First-principles data

Calculations on rhombohedral Co2NiGe2 [R3m] (at 12 GPa) with MACE-MPA-0 (machine-learned potential) (remark: without LO-TO splitting) yield a highest optical phonon frequency at Γ of 288 1/cm.
With EAM (force field), we obtain for Ti2PdAl3 [R-3m] (remark: doubtful: it relaxed to a cell whose proportions differ from the given one's by over 8%; without LO-TO splitting) a highest optical phonon frequency at Γ of 425 1/cm.
With DFT-r2SCAN, we obtain for cubic InScCu4 [F-43m] (remark: without LO-TO splitting) a highest optical phonon frequency at Γ of 305 1/cm.
With DFT-PBEsol, we obtain for monoclinic BiInS3 [P21/m] (remark: without LO-TO splitting) a highest optical phonon frequency at Γ of 297 1/cm.
With PET-MAD-S 1.6 (machine-learned potential), we obtain for monoclinic In4PN3 [Cm] (remark: without LO-TO splitting) a highest optical phonon frequency at Γ of 524 1/cm.
Calculations on rhombohedral Nb2V3Fe [R-3m] (-1.5% biaxial strain in the (0001) plane) with DFT-HSE06 (remark: without LO-TO splitting) yield a highest optical phonon frequency at Γ of 434 1/cm.
With DFT-r2SCAN, we obtain for tetragonal Ag2CuSiTe4 [I-42m] (+1% uniaxial strain along [001]) (remark: without LO-TO splitting) a highest optical phonon frequency at Γ of 320 1/cm.
Calculations on orthorhombic K2ZnTe2 [Ibam] with DFT-HSE06 (remark: without LO-TO splitting) yield a highest optical phonon frequency at Γ of 185 1/cm.
Calculations on rhombohedral Zr2CrFe3 [R-3m] with DFT-r2SCAN (remark: not the ground state; doubtful; without LO-TO splitting) yield a highest optical phonon frequency at Γ of 317 1/cm.
Calculations on Mg2ZnS3 [P-3m1] with DFT-PBEsol (remark: without LO-TO splitting) yield a highest optical phonon frequency at Γ of 379 1/cm.
Calculations on tetragonal Mg4RhCu [I422] (+4.5% shear strain between [110] and [001]) with DFT-r2SCAN (remark: without LO-TO splitting) yield a highest optical phonon frequency at Γ of 296 1/cm.
Calculations on cubic Ba2AuAs [Fm-3m] with MACE-MPA-0 (machine-learned potential) (remark: without LO-TO splitting) yield a highest optical phonon frequency at Γ of 98 1/cm.
With DFT-PBEsol, we obtain for In3GaAs3P [R3m] (remark: without LO-TO splitting) a highest optical phonon frequency at Γ of 311 1/cm.
With rVV10, we obtain for trigonal InGa3Te3S [P3m1] (-2% biaxial strain in the (0001) plane) (remark: without LO-TO splitting) a highest optical phonon frequency at Γ of 275 1/cm.
Calculations on In3GaP2Sb2 [R3m] (+3.6% biaxial strain in the (0001) plane, other dimensions held) with SevenNet-0 (machine-learned potential) (remark: without LO-TO splitting) yield a highest optical phonon frequency at Γ of 322 1/cm.
With DFT-HSE06, we obtain for chalcopyrite copper gallium ditelluride [I-42d] (+2% uniaxial strain along [100]) (remark: without LO-TO splitting) a highest optical phonon frequency at Γ of 208 1/cm.